First-principles data

Ag6TeO8 in R-3, rhombohedral, neutral Va_O (next to 1 O), 30-atom supercell, elemental reference states by DFT-HSE06 (remark: doubtful: it includes the strain energy of another functional's geometry) → formation energy -0.19 eV
Sc3RhPt3 in R-3, Zr substituting for Sc, 3.33% Zr by HSE12s → density of states within about 0.4 eV of the Fermi level 0.393 states/eV per atom